triclinic Ca4F12GdK (space group P1) was studied in a learned potential, on a structure that the potential relaxed and DFT didn't, where its volume of the MLFF-optimized structure without DFT optimization equals 13.74 Å^3/atom, its MLIP formation energy (MLIP-relaxed structure, no DFT relaxation) equals -4.064 eV/atom and its MLIP energy above competing phases (MLIP-relaxed structure, no DFT relaxation) equals 100 meV atom⁻¹.
tetragonal IrPrSi (space group P4/nmm) was studied in a learned potential, on a structure that the potential relaxed and DFT didn't, where its volume of the MLFF-optimized structure without DFT optimization equals 19.87 Å^3/atom, its MLIP formation energy (MLIP-relaxed structure, no DFT relaxation) equals -0.935 eV/atom and its MLIP energy above competing phases (MLIP-relaxed structure, no DFT relaxation) equals 24 meV atom⁻¹.
trigonal Au6BaGe6Sc5 (space group P31m) was studied in a learned potential, on a structure that the potential relaxed and DFT didn't, where its volume of the MLFF-optimized structure without DFT optimization equals 19.42 Å^3/atom, its MLIP formation energy (MLIP-relaxed structure, no DFT relaxation) equals -0.658 eV/atom and its MLIP energy above competing phases (MLIP-relaxed structure, no DFT relaxation) equals 90 meV atom⁻¹.
Within a learned potential, on a structure that the potential relaxed and DFT didn't, BaMgW2O8 (space group P-3m1) is found to have a volume of the MLFF-optimized structure without DFT optimization of 16.70 Å^3/atom, a MLIP formation energy (MLIP-relaxed structure, no DFT relaxation) of -2.686 eV/atom and a MLIP energy above competing phases (MLIP-relaxed structure, no DFT relaxation) of 57 meV atom⁻¹.